Calculated properties

When Br substituting for Se in 2H-NbSe2 (P63/mmc) (1 in 16) is calculated with r2SCAN+D3(BJ) (remark: doubtful: the cells may differ in a second way, such as a distortion that only some of them made, so their differences needn't come from the stated change), the substitution energy is -0.8 eV.
When the (001) facet of ULiN2 (I41/amd) (11.0 Å film) is calculated with LDA, the net magnetic moment is 0.2 μB/atom.
We ran MACE-MPA-0 (machine-learned potential) on neutral Vac_{Pt} (site 3 of 5) in In3Pt12Ti (P4/mmm) (32-atom cell, from the pure elements) and found that its formation energy is 1.2 eV.
We ran MACE-MPA-0 (machine-learned potential) on Sn4NiCoPd (P1) and found that its energy of mixing from PdNi2Sn4 and PdCo2Sn4 in the C2/m structure is -1.952 meV/atom.